DFT results

At the ωB97X-D3(BJ) level, the product complex of the vapor-phase ligand redistribution ScBr₃ + AlCl₃ → ScBr₂Cl + AlBrCl₂ (singlet state) shows a r(Al–Br) for the bond made in the reaction of 2.23 Å and a MBO(Al–Br) for the bond formed during the reaction of 1.26.
At the r²SCAN+rVV10 level, HCl on fluorinated anatase TiO₂(101), 5.2 terminal + 5.2 bridging F per nm² (molecular adsorption, coverage 0.86 nm⁻²) shows a length of the shortest Cl-H···F H-bond, measured from the adsorbate H atom to the acceptor of 2.07 Å and a largest Cl-H bond length change upon adsorption of 0.006 Å.